Calculated properties

formula & space group & functional & result \\
\hline
Sr2RhGa intermetallic & R3m & r2SCAN+rVV10 & elastic constant C11 66.4 GPa; elastic constant C12 40.4 GPa; elastic constant C13 12.8 GPa; elastic constant C33 33.4 GPa; elastic constant C44 4.9 GPa; elastic constant C14 1.9 GPa \\
C4H18B10N2 & C2/c & r2SCAN+rVV10 & mh* (12° from a*) 1.7 m₀; hole mass along the b-axis 5.3 m₀; hole effective mass mh* at 12° from [001] 8.0 m₀ \\
NaMg(SO4)2 & P-3m1 & HSE & computed band gap 0.0 eV \\
C11H9BrN2O2 & P-1 & r2SCAN+rVV10 & ΔE(VB1–VB2) 0.00 eV \\
barium palladium silicide BaPd3Si2 & P6/mmm & r²SCAN & EFG tensor eigenvalue Vzz for Ba 26.4 ×10²¹ V/m²; Ba-site field-gradient asymmetry parameter 0.00; magnitude of the Ba quadrupole coupling constant 151 MHz; Ba NQR frequency ν_NQR (highest line) 75.3 MHz; EFG tensor eigenvalue Vzz for Pd 2.38 ×10²¹ V/m²; Pd-site field-gradient asymmetry parameter 0.52 \\
cesium rubidium plutonium bromide CsRbPuBr6 & P-31c & r2SCAN+rVV10 shifted to the HSE06 gap & ordinary refractive index at 589 nm 1.83; nc(589 nm) 1.81 \\
LaPt5Si2 & Immm & r²SCAN & real part of the dielectric function at 633 nm 0.24; imaginary part of the dielectric function at 633 nm 20 \\
IrPt5Zn6 intermetallic & P2/m & r²SCAN & first-neighbor distance r(Ir–Zn) 2.62 angstrom; first-neighbor distance r(Pt–Zn) 2.64 angstrom \\
SrGdSi4N7 & P63mc & HSE & computed band gap 4.0 eV \\
Y3PTe2 & P-3m1 & r2SCAN+rVV10 & density of states at the Fermi energy including spin-orbit interaction 0.40 per eV per atom \\
Sr2AuZnN & P21/m & r²SCAN & average interband ε₂ between 800 and 2500 nm 17 \\
KAuAsS3 & C2/m & r2SCAN+rVV10 & atomic volume 25 A^3/atom \\
Mg3Rh3Ga2 intermetallic & Immm & r²SCAN & atomic volume 15 A^3/atom \\
Sr2MgGa3 intermetallic & Fmmm & r²SCAN & ħω_p 2.70 eV; rms Fermi velocity ⟨v_F²⟩^(1/2) 4.37 ×10⁵ m/s; ρ0 × λ 32.2 ×10⁻¹⁶ Ω m²; smallest intraband plasma frequency 2.32 eV; maximum Drude plasma frequency 3.07 eV; ρλ product along the best axis 25.4 ×10⁻¹⁶ Ω m² \\
NiTeO4 & P2/m & r2SCAN+U+rVV10 shifted to the HSE06 gap & 589 nm index of refraction with vibration direction approximately normal to (100) 1.88; index of refraction for b-polarized light (589 nm) 2.09; refractive index n for 589 nm light polarised at 8° to the c axis 2.13 \\
cobalt titanium sulfide CoTi2S4 & Fd-3m & r²SCAN & Co magnetic moment 2.10 μ_B; Ti magnetic moment -0.61 μ_B; S magnetic moment 0.06 μ_B \\